monoclinic Bi₄PO₄Cl (No. 12), (010) face, 5.7 Å thick by GGA-PBE (remark: doubtful: it includes the strain energy of another functional's geometry) → surface energy per unit area 0.54 J/m²
LiInF4 (Pbcn), (010) surface, 17.6 Å film by PBEsol+D3 (remark: doubtful: it includes the strain energy of another functional's geometry) → surface energy per unit area 0.85 J/m²
tetragonal ZnMg₄O₅ (No. 87), (110) face, 14.2 Å thick by GGA-PBE (remark: doubtful: it includes the strain energy of another functional's geometry) → surface energy per unit area 1.62 J/m²
orthorhombic TiTa₂C₃ (No. 71), (001) face, 14.0 Å thick by PET-MAD-S 1.6 (machine-learned potential) → surface energy per unit area 3.88 J/m²